First-principles data

crystal; system; method; remark; result
bare Ta(110); "surface Ta atom (bonded to H and 10 Ta; level with the adsorbate-free surface's top heavy atom; one of 5 alike) beside reacted Si2H6 (split into H2Si2 (on Ta) and 4 × H (on Ta)), coverage 0.81 per nm²"; r²SCAN ΔSCF on r²SCAN+rVV10 geometries; "its lab check passed, but had no case like this; other products may be lower"; "Ta 4f7/2 binding energy (referenced to the Fermi level, calibrated to one measured line) 21.90 eV; Ta 4f7/2 binding energy shift relative to the substrate peak 0.34 eV; Ta 4f7/2 initial-state shift vs. the substrate line 0.43 eV; final-state term of ΔEB(Ta 4f7/2) relative to the substrate peak -0.09 eV"
bare cubic TaN(100), distorted; "surface Ta atom (bonded to 5 N, and to S of the adsorbate; 0.1 Å below the adsorbate-free surface's top heavy atom) beside reacted SF4 (split into S (on Ta) and 4 × F (on Ta)), coverage 0.65 per nm²"; PBEsol ΔSCF on r²SCAN+rVV10 geometries; "its lab check passed, but had no case like this; the thin slab distorts; the surface is metastable, as it has a lower form; the slab is probably too thin, so it may be 0.4 eV off; its calibration, in a metal, may not carry over; other products may be lower"; Ta 4f7/2 binding energy (referenced to the Fermi level, calibrated to one measured line) 24.17 eV